GGA-PBE run on Ag7Pd [Pmm2] finished: DOS near E_F (about ±0.2 eV) = 0.290 states/eV per atom
GGA-PBE run on YTiO3 [Pm-3m] finished: DOS near E_F (about ±0.2 eV) = 0.383 states/eV per atom
PBE+D3(BJ) run on LiHg [P-6m2] finished: DOS near E_F (about ±0.2 eV) = 0.431 states/eV per atom, ⟨v_F⟩ = 9.245 10⁵ m/s
rSCAN run on GaBi [Fm-3m] finished: DOS near E_F (about ±0.2 eV) = 0.564 states/eV per atom, ⟨v_F⟩ = 12.81 10⁵ m/s
optB88-vdW run on IrTaBa2O6 [P4/mmm] finished: DOS near E_F (about ±0.2 eV) = 0.272 states/eV per atom
GGA-PBEsol run on L12 Pd3Sc [Pm-3m], on the lattice of LuPd3 finished: DOS near E_F (about ±0.2 eV) = 0.670 states/eV per atom, ⟨v_F⟩ = 3.627 10⁵ m/s, shear modulus (VRH average) = 57.29 GPa, isotropic Young's modulus in the Voigt–Reuss–Hill (VRH) scheme = 149.1 GPa, elastic stiffness c11 = 174.9 GPa, elastic stiffness c12 = 99.85 GPa
LDA run on ZrTaGe2 [Pmm2] finished: DOS near E_F (about ±0.2 eV) = 0.459 states/eV per atom, ⟨v_F⟩ = 5.877 10⁵ m/s
PBEsol+U run on cubic perovskite bismuth iron oxide finished: DOS near E_F (about ±0.2 eV) = 0.044 states/eV per atom, spin polarisation of the electronic states near the Fermi level = 71.67 %, highest spin moment of any atom = 4.508 μ_B; vs measured: BiFeO3 (R3c): ordered moment = 3.8 μB (for Fe, approximate)
GGA-PBEsol run on LaB6 [Pm-3m], +1.5% uniaxial strain along [001], other dimensions held finished: DOS near E_F (about ±0.2 eV) = 0.129 states/eV per atom, energy relative to the unstrained structure = 3.347 meV atom⁻¹, uniaxial stress (+ tensile, − compressive) = 7.004 GPa
GGA-PBEsol run on hcp Cd [P63/mmc], -1.5% biaxial strain in the (0001) plane (remark: doubtful: the k-mesh, or the interpolation on it, may be too coarse) finished: DOS near E_F (about ±0.2 eV) = 0.202 states/eV per atom, ⟨v_F⟩ = 15.00 10⁵ m/s, energy relative to the unstrained structure = 6.789 meV atom⁻¹, average in-plane normal stress (+ tensile, − compressive) = -3.427 GPa
r²SCAN run on hexagonal close-packed zirconium, +3% biaxial strain in the (10-10) plane finished: DOS near E_F (about ±0.2 eV) = 0.956 states/eV per atom, ⟨v_F⟩ = 3.441 10⁵ m/s, energy relative to the unstrained structure = 22.89 meV atom⁻¹, average in-plane normal stress (+ tensile, − compressive) = 4.885 GPa
GGA-PBE run on Ca2OsNaO6 [Fm-3m] finished: DOS near E_F (about ±0.2 eV) = 0.457 states/eV per atom, spin polarisation of the electronic states near the Fermi level = 28.62 %, highest spin moment of any atom = 0.334 μ_B